Crystal, Symmetry, Case, Functional, Remark, Result
tetragonal Fe2CoNi, P4/mmm, "(110) slab, 4.1 Å thick", r2SCAN, -, work function 4.82 eV
C49 titanium disilicide, -, "(001) slab, 10.7 Å thick", PBEsol, -, surface energy 1.80 J/m²
monoclinic Pt2GeSi, P2_1/m, "(010) slab, 3.6 Å thick", PBE, doubtful: it includes the strain energy of another functional's geometry, surface energy 0.86 J/m²
tetragonal WRuO4, P-42_1m, "(100) slab, 7.1 Å thick", PBEsol, -, ionization potential 5.69 eV
cubic Pt3Ga7, Im-3m, -, r2SCAN+SOC, -, density of states within about 0.4 eV of the Fermi level 0.234 states/eV per atom
cubic MnZn, Pm-3m, "(110) slab, 6.2 Å thick", WC, -, density of states within about 0.2 eV of the Fermi level 0.873 states/eV per atom; spin polarisation near the Fermi level -56.33 %; largest spin moment on one atom 3.298 μB
monoclinic GeSi4, C2/m, "neutral Si vacancy defect (site 2 of 4), supercell size: 30 atoms", PBE, doubtful, net spin moment of the cell 0.371 μB; largest spin moment on one atom 0.056 μB
W (tungsten), -, "thin film exposing the (001) face, about 14 Å thick, with titanium in place of the outermost tungsten", LDA, -, mean distance to the nearest neighbour 2.685 Å; height between the outermost atoms 12.29 Å; distance from a replaced site to the nearest atom of the rest of the film 2.658 Å